## NbSe2 (P63/mmc), Pt substituting for Nb (site 2 of 2), 1 in 16
HSE06+D3(BJ) results
remark: doubtful: the cells may differ in a second way, such as a distortion that only some of them made, so their differences needn't come from the stated change
mean density of states in a window of roughly ±0.4 eV centred on EF: 0.366 states/eV per atom

## Cm3CdO4 (Pm-3m, No. 221)
WC results
remark: not the ground state; doubtful
mean density of states in a window of roughly ±0.4 eV centred on EF: 0.802 states/eV per atom
spin polarisation of the electronic states near the Fermi level: -67.19 %

## Nb3Mn2Co7 (C2/m)
r²SCAN results
mean density of states in a window of roughly ±0.4 eV centred on EF: 0.977 states/eV per atom
spin polarisation of the electronic states near the Fermi level: -12.92 %
maximum local spin moment: 3.128 μB

## Au5In6Sb4 (P1, No. 1), neutral gold vacancy (V_Au) (site 5 of 5), calculated in a cell of 30 atoms
HSE06 results
mean density of states in a window of roughly ±0.4 eV centred on EF: 0.342 states/eV per atom

## Zr2InN MAX phase
r²SCAN results
mean density of states in a window of roughly ±0.4 eV centred on EF: 0.391 states/eV per atom

## Mg2RuGa3 (R-3m, No. 166), neutral gallium antisite on the ruthenium site (Ga_Ru), calculated in a cell of 24 atoms
PBEsol results
mean density of states in a window of roughly ±0.4 eV centred on EF: 0.345 states/eV per atom

## Hf2Ge (I4/mcm), In substituting for Hf, 1 in 16
PBEsol results
mean density of states in a window of roughly ±0.4 eV centred on EF: 0.503 states/eV per atom

## ordered Hf0.6Ti0.4Se1.8Te0.2 (P3m1, No. 156), vanadium-for-hafnium substitution (site 1 of 3), substitution level 1/9
r²SCAN+D3(BJ) results
mean density of states in a window of roughly ±0.4 eV centred on EF: 0.241 states/eV per atom
spin polarisation of the electronic states near the Fermi level: 26.78 %
net spin magnetisation per cell: 1.364 μB
maximum local spin moment: 1.600 μB

## ordered Hf0.25Zr0.125Ti0.625N (R3m, No. 160), tungsten-for-titanium substitution (W_Ti) (site 5 of 5), dopant: W, 20%
r²SCAN-L results
mean density of states in a window of roughly ±0.4 eV centred on EF: 0.419 states/eV per atom

## NbTi3O8 (Cm), neutral Ti vacancy (site 1 of 3), 36-atom cell
optB88-vdW results
mean density of states in a window of roughly ±0.4 eV centred on EF: 0.426 states/eV per atom

## Sc3Zr3FeBi2 (P-62m), neutral Sc-on-Zr antisite, 27-atom cell
r²SCAN results
remark: doubtful: the cells may differ in a second way, such as a distortion that only some of them made, so their differences needn't come from the stated change
mean density of states in a window of roughly ±0.4 eV centred on EF: 0.913 states/eV per atom

## Ba2CaPd3Bi4 (P-4m2, No. 115)
OFR2 results
mean density of states in a window of roughly ±0.4 eV centred on EF: 0.472 states/eV per atom